Q: What does LAK on r²SCAN geometries give for an O atom (bonded to 2 In and 1 Ga; 3.66 Å from the defect) at an O vacancy (charge +2; the missing O was bonded to 1 In and 2 Ga; nearest metals Ga at 2.2 Å, Ga at 2.3 Å, In at 2.5 Å, Ga at 2.8 Å and Ga at 3.6 Å) in amorphous ternary oxide containing indium and gallium in a mole ratio of 1 to 1 (remark: such values missed their lab check; a learned potential made the glass)?
A: The ¹⁷O QCC (C_Q) is 4.43 MHz.

Q: What does LAK on r²SCAN geometries give for an O atom (bonded to 2 In, 1 Ga and 1 Zn at 1.97 to 2.18 Å) in amorphous phase of In-Ga-Zn-O with 3:2:1 cation stoichiometry (defect-free quenched configuration #5) (remark: such values missed their lab check; a learned potential made the glass)?
A: The ¹⁷O QCC (C_Q) is -2.17 MHz.

Task: estimate the LAK on r²SCAN geometries result for an O atom (bonded to 1 In, 1 Ga and 2 Zn at 1.87 to 2.32 Å) in amorphous phase of In-Ga-Zn-O with 1:3:2 cation stoichiometry (defect-free quenched configuration #8) (remark: such values missed their lab check; a learned potential made the glass; the sign means little, as η is near 1).
Answer: ¹⁷O QCC (C_Q) -2.11 MHz

Task: estimate the HSE06 on r²SCAN geometries result for an O atom (bonded to 2 In and 1 Zn; 2.96 Å from the defect) at interstitial H (charge -1; as H on metal; nearest metals In at 1.8 Å, Zn at 1.9 Å, In at 2.8 Å, Zn at 2.9 Å and In at 2.9 Å) in amorphous ternary oxide containing indium and zinc in a mole ratio of 5 to 1 (remark: such values missed their lab check; a learned potential made the glass; usually not the lowest form at this charge).
Answer: ¹⁷O QCC (C_Q) 5.07 MHz

Task: estimate the r²SCAN result for an O atom (bonded to 5 Zn; 2.77 Å from the defect) at an O vacancy holding one H (charge +1; as H on metal; the missing O was bonded to 4 Zn; nearest metals Zn at 1.8 Å, Zn at 1.8 Å, Zn at 2.0 Å, Zn at 2.4 Å and Zn at 3.1 Å) in amorphous ternary oxide containing indium and zinc in a mole ratio of 1 to 2 (remark: such values missed their lab check; a learned potential made the glass).
Answer: ¹⁷O QCC (C_Q) -1.54 MHz and electric-field-gradient (EFG) asymmetry η 0.51

Q: What does LAK on r²SCAN geometries give for an O atom (bonded to 3 In and 1 Ga; 3.00 Å from the defect) at an O vacancy holding one H (charge +1; as H on metal; the missing O was bonded to 3 In; nearest metals In at 2.0 Å, In at 2.1 Å, In at 2.3 Å, Zn at 2.8 Å and Ga at 3.3 Å) in amorphous phase of In-Ga-Zn-O with 3:1:1 cation stoichiometry (remark: such values missed their lab check; a learned potential made the glass; includes a lasting rearrangement of the glass)?
A: The ¹⁷O QCC (C_Q) is -3.56 MHz.

Task: estimate the r²SCAN result for an O atom (bonded to 3 Ga; 2.70 Å from the defect) at an O vacancy holding one H (charge +1; as H on metal; the missing O was bonded to 1 In and 3 Ga; nearest metals Ga at 1.9 Å, Ga at 1.9 Å, Ga at 2.4 Å, In at 2.7 Å and Ga at 3.2 Å) in amorphous ternary oxide containing indium and gallium in a mole ratio of 1 to 2 (remark: such values missed their lab check; a learned potential made the glass).
Answer: ¹⁷O QCC (C_Q) 6.18 MHz and electric-field-gradient (EFG) asymmetry η 0.34

Task: estimate the LAK on r²SCAN geometries result for an O atom (bonded to 3 In and 1 Zn at 2.15 to 2.39 Å) in amorphous In-Zn oxide (In:Zn = 2:1) (defect-free, quenched sample 5) (remark: such values missed their lab check; a learned potential made the glass; the sign means little, as η is near 1).
Answer: ¹⁷O QCC (C_Q) 2.57 MHz

Task: estimate the r²SCAN with semicore states result for an O atom (bonded to 1 In and 2 Ga at 1.85 to 2.07 Å) in amorphous phase of In-Ga-Zn-O with 1:2:1 cation stoichiometry (defect-free quenched configuration #6) (remark: such values missed their lab check; a learned potential made the glass).
Answer: ¹⁷O QCC (C_Q) 5.93 MHz

Q: What does r²SCAN give for an O atom (bonded to 1 In and 2 Ga; 2.72 Å from the defect) at interstitial H (charge -1; as H on metal; nearest metals Ga at 1.5 Å, Ga at 2.2 Å, Ga at 2.6 Å, Ga at 3.2 Å and Ga at 3.3 Å) in amorphous In-Ga oxide (In:Ga = 1:5) (remark: such values missed their lab check; a learned potential made the glass; usually not the lowest form at this charge)?
A: The ¹⁷O QCC (C_Q) is 6.20 MHz and the electric-field-gradient (EFG) asymmetry η is 0.46.

Q: What does LAK on r²SCAN geometries give for an O atom (bonded to 1 In and 2 Ga; 3.42 Å from the defect) at an O vacancy (charge +2; the missing O was bonded to 1 In, 1 Ga and 2 Zn; nearest metals Zn at 1.9 Å, Ga at 2.2 Å, In at 2.6 Å, Zn at 2.7 Å and Zn at 3.0 Å) in InGaZnO$_{4}$ in a low-density amorphous state at 4.75 g/cm³ (remark: such values missed their lab check; a learned potential made the glass; includes a lasting rearrangement of the glass)?
A: The ¹⁷O QCC (C_Q) is 5.58 MHz.

Task: estimate the LAK on r²SCAN geometries result for an O atom (bonded to 2 In and 2 Zn; 2.70 Å from the defect) at an O vacancy with one H 2.7 Å away (charge -1; as H on metal; the missing O was bonded to 1 In, 1 Ga and 1 Zn; the metals nearest to the vacant site are Ga at 1.6 Å, Zn at 1.7 Å, In at 2.3 Å, Zn at 3.2 Å and Zn at 3.7 Å) in amorphous phase of In-Ga-Zn-O with 5:1:6 cation stoichiometry (remark: such values missed their lab check; a learned potential made the glass; it may ionize in a larger cell; metals trap two of the electrons, and in HSE06 such forms are almost never as stable as charge +1; the sign means little, as η is near 1).
Answer: ¹⁷O QCC (C_Q) 2.95 MHz

Q: What does HSE06 on r²SCAN geometries give for an O atom (bonded to 1 Ga and 3 Zn; 3.36 Å from the defect) at interstitial H (charge -1; as H on metal; nearest metals Zn at 1.6 Å, Zn at 1.7 Å, Zn at 2.8 Å, Zn at 2.8 Å and Ga at 2.9 Å) in amorphous phase of In-Ga-Zn-O with 1:3:6 cation stoichiometry (remark: such values missed their lab check; a learned potential made the glass; usually not the lowest form at this charge; includes a lasting rearrangement of the glass)?
A: The ¹⁷O QCC (C_Q) is 1.98 MHz.

Q: What does LAK on r²SCAN geometries give for an O atom (bonded to 2 Ga and 1 Zn; 3.37 Å from the defect) at an O vacancy (charge +2; the missing O was bonded to 3 Ga; nearest metals Ga at 2.0 Å, Ga at 2.2 Å, Ga at 2.2 Å, Ga at 3.1 Å and Ga at 3.6 Å) in amorphous ternary oxide containing gallium and zinc in a mole ratio of 5 to 1 (remark: such values missed their lab check; a learned potential made the glass)?
A: The ¹⁷O QCC (C_Q) is 4.78 MHz.

Q: What does HSE06 on r²SCAN geometries give for an O atom (bonded to 3 In and 1 Ga; 3.63 Å from the defect) at interstitial H (charge -1; as a hydroxyl; nearest metals In at 2.5 Å, In at 2.6 Å, In at 2.7 Å, In at 2.7 Å and In at 3.0 Å) in amorphous In-Ga-Zn oxide (In:Ga:Zn = 10:1:1) (remark: such values missed their lab check; a learned potential made the glass; it may ionize in a larger cell; metals trap two of the electrons, and in HSE06 such forms are almost never as stable as charge +1; includes a lasting rearrangement of the glass)?
A: The ¹⁷O QCC (C_Q) is -2.71 MHz.

Q: What does LAK on r²SCAN geometries give for an O atom (bonded to 3 In and 1 Ga; 2.97 Å from the defect) at an O vacancy (charge +2; the missing O was bonded to 2 In and 1 Ga; nearest metals In at 2.2 Å, In at 2.2 Å, Ga at 2.9 Å, In at 3.1 Å and Ga at 3.2 Å) in amorphous ternary oxide containing indium and gallium in a mole ratio of 2 to 1 (remark: such values missed their lab check; a learned potential made the glass)?
A: The ¹⁷O QCC (C_Q) is -1.06 MHz.

Task: estimate the LAK on r²SCAN geometries result for an O atom (bonded to 2 In, 1 Ga and 1 Zn at 2.01 to 2.19 Å) in amorphous phase of In-Ga-Zn-O with 2:3:1 cation stoichiometry (defect-free quenched configuration #6) (remark: such values missed their lab check; a learned potential made the glass; the sign means little, as η is near 1).
Answer: ¹⁷O QCC (C_Q) -2.69 MHz

Task: estimate the HSE06 on r²SCAN geometries result for an O atom (bonded to 2 Ga and 1 Zn; 3.20 Å from the defect) at an O vacancy holding one H (charge -1; as H on metal; the missing O was bonded to 2 Ga and 1 Zn; nearest metals Ga at 1.7 Å, Ga at 2.0 Å, Zn at 2.2 Å, Ga at 3.6 Å and Ga at 3.6 Å) in amorphous ternary oxide containing gallium and zinc in a mole ratio of 1 to 1 (remark: such values missed their lab check; a learned potential made the glass; metals trap two of the electrons).
Answer: ¹⁷O QCC (C_Q) 6.09 MHz

Task: estimate the r²SCAN with semicore states result for an O atom (bonded to 4 Ga at 1.97 to 2.11 Å) in amorphous phase of In-Ga-Zn-O with 1:4:1 cation stoichiometry (defect-free quenched configuration #7) (remark: such values missed their lab check; a learned potential made the glass).
Answer: ¹⁷O QCC (C_Q) 1.54 MHz

Task: estimate the HSE06 on r²SCAN geometries result for an O atom (bonded to 3 In and 1 Ga; 3.99 Å from the defect) at interstitial H (charge +1; as a hydroxyl; nearest metals Ga at 2.4 Å, In at 2.6 Å, In at 2.7 Å, In at 3.4 Å and In at 3.6 Å) in amorphous In-Ga oxide (In:Ga = 3:1) (remark: such values missed their lab check; a learned potential made the glass).
Answer: ¹⁷O QCC (C_Q) 2.30 MHz

Task: estimate the r²SCAN result for an O atom (neighbours Ga at 1.83 Å (which has 4 O), Ga at 1.87 Å (4 O), Zn at 1.97 Å (4 O); 2.84 Å from the defect) at an O vacancy holding one H (charge +1; as H on metal; the missing O was bonded to 3 Ga; nearest metals Ga at 1.8 Å, Ga at 1.9 Å, Ga at 2.9 Å, Ga at 3.5 Å and Zn at 3.5 Å) in amorphous ternary oxide containing gallium and zinc in a mole ratio of 2 to 1 (remark: such values missed their lab check; a learned potential made the glass; the sign means little, as η is near 1).
Answer: ¹⁷O QCC (C_Q) 5.68 MHz and electric-field-gradient (EFG) asymmetry η 0.94

Q: What does r²SCAN give for an O atom (bonded to 1 In and 3 Zn; 2.85 Å from the defect) at an O vacancy with one H 2.1 Å away (charge -1; as H on metal; the missing O was bonded to 2 In and 1 Ga; the metals nearest to the vacant site are Ga at 1.5 Å, In at 1.7 Å, In at 2.3 Å, Ga at 3.8 Å and In at 3.9 Å) in amorphous phase of In-Ga-Zn-O with 2:1:1 cation stoichiometry (remark: such values missed their lab check; a learned potential made the glass; metals trap two of the electrons, and in HSE06 such forms are almost never as stable as charge +1)?
A: The ¹⁷O QCC (C_Q) is 3.58 MHz and the electric-field-gradient (EFG) asymmetry η is 0.75.

Task: estimate the HSE06 on r²SCAN geometries result for an O atom (bonded to 4 Zn; 3.21 Å from the defect) at an O vacancy (charge 0; the missing O was bonded to 1 In and 3 Zn; nearest metals Zn at 1.7 Å, In at 1.8 Å, Zn at 2.1 Å, Zn at 2.2 Å and Zn at 3.2 Å) in amorphous In-Zn oxide (In:Zn = 1:5) (remark: such values missed their lab check; a learned potential made the glass; includes a lasting rearrangement of the glass).
Answer: ¹⁷O QCC (C_Q) 1.53 MHz

Q: What does LAK on r²SCAN geometries give for an O atom (bonded to 1 Ga and 3 Zn at 1.86 to 2.16 Å) in amorphous phase of In-Ga-Zn-O with 2:1:3 cation stoichiometry (defect-free quenched configuration #6) (remark: such values missed their lab check; a learned potential made the glass; the sign means little, as η is near 1)?
A: The ¹⁷O QCC (C_Q) is 3.48 MHz.

Task: estimate the HSE06 on r²SCAN geometries result for an O atom (bonded to 1 Ga and 3 Zn; 3.36 Å from the defect) at interstitial H (charge -1; as H on metal; nearest metals Zn at 1.6 Å, Ga at 2.6 Å, Zn at 2.7 Å, Zn at 3.0 Å and Ga at 3.0 Å) in amorphous ternary oxide containing gallium and zinc in a mole ratio of 1 to 5 (remark: such values missed their lab check; a learned potential made the glass; usually not the lowest form at this charge; includes a lasting rearrangement of the glass).
Answer: ¹⁷O QCC (C_Q) 1.56 MHz